ordered Hf$_{0.75}$Ti$_{0.25}$S$_{2}$ (space group P$\bar{3}$m1), sheet, thickness of 3 layers by PBE+D3(BJ) -> electron affinity χ 5.58 eV
B2PSb (space group P3m1), (11-20) surface, 3.5 Å film by revPBE -> electron affinity χ 4.17 eV
As$_{2}$S$_{3}$, neutral missing sulfur atom (site 2 of 2) in a sheet, 30-atom supercell by revPBE+D3(BJ) -> electron affinity χ 3.73 eV
NaI (space group Fm-3m), (110) surface, 11.3 Å film by DFT-PBEsol -> electron affinity χ 2.37 eV; vs measured: NaI (Fm-3m): electron affinity 1.5 eV
W2S3Te (space group Pmn21), sheet, 1 layer by r2SCAN+D3(BJ) (remark: doubtful) -> electron affinity χ 4.31 eV
LiBiO3 (space group R-3c), (11-20) surface, 8.2 Å film by DFT (LDA) -> electron affinity χ 7.37 eV
AgGaTe2 (space group I-42d), (110) surface, 8.9 Å film by DFT-HSE06 -> electron affinity χ 3.68 eV
ordered GaTe$_{0.5}$Se$_{0.5}$ (space group P$\bar{3}$m1), sheet, thickness of 2 layers by HSE06@PBE (remark: doubtful) -> electron affinity χ 4.25 eV
molysite (FeCl$_{3}$) (space group R$\bar{3}$), sheet, thickness of 2 layers by rev-vdW-DF2 (remark: not the ground state) -> electron affinity χ 7.05 eV
Ga3P2Sb (space group Imm2), (010) surface, 18.2 Å film by DFT-PBE -> electron affinity χ 4.04 eV
Zn$_{2}$MgCd$_{3}$O$_{6}$(10$\bar{1}$0) slab (space group P31m), 15.2 Å slab by DFT-r2SCAN -> electron affinity χ 4.68 eV
Ga$_{3}$As$_{2}$Sb(11$\bar{2}$0) slab (space group P3m1), 6.2 Å slab by DFT-PBEsol -> electron affinity χ 4.78 eV
FeMg$_{2}$SrH$_{8}$(10$\bar{1}$0) slab (space group P$\bar{3}$m1), 3.9 Å slab by MS2 (remark: doubtful) -> electron affinity χ 1.55 eV
α-PbF$_{2}$(001) slab (space group Pnma), 15.3 Å slab by r2SCAN+rVV10 -> electron affinity χ 1.74 eV
ordered In$_{0.5}$Ga$_{0.5}$S, cadmium substituting for gallium in a sheet, site fraction 1/9 by DFT-r2SCAN (remark: doubtful) -> electron affinity χ 5.88 eV
rock-salt PbSe (space group Fm-3m), (001) surface, 12.4 Å film by revPBE -> electron affinity χ 3.21 eV; vs measured: PbSe (Fm-3m): electron affinity 4.2 eV
CaIn2P2 (space group P63/mmc), (11-20) surface, 8.0 Å film by r2SCAN+D4 -> electron affinity χ 3.54 eV
ordered WS$_{1.5}$Se$_{0.5}$ (space group Cm), sheet, thickness of 2 layers by DFT-PBEsol (remark: doubtful) -> electron affinity χ 3.73 eV
HfLi$_{2}$O$_{3}$(100) slab (space group C2/m), 9.3 Å slab by HSE06@PBE -> electron affinity χ 1.07 eV
TiK2F6 (10-10) surface (space group P-3m1, #164), slab thickness = 19.8 Å by r2SCANh -> electron affinity χ 2.05 eV
Zn$_{2}$Mg$_{2}$STe$_{3}$(010) slab (space group Cm), 10.6 Å slab by DFT-PBE -> electron affinity χ 3.39 eV
SnCdPAs(11$\bar{2}$0) slab (space group R3m), 4.2 Å slab by optB88-vdW -> electron affinity χ 4.34 eV
ordered Si$_{0.5}$Ge$_{0.5}$O$_{2}$(010) slab (space group Cmmm), 6.2 Å slab by DFT-PBEsol -> electron affinity χ 5.72 eV
Zn$_{2}$BeS$_{2}$Se(010) slab (space group Imm2), 16.7 Å slab by DFT-PBEsol -> electron affinity χ 3.25 eV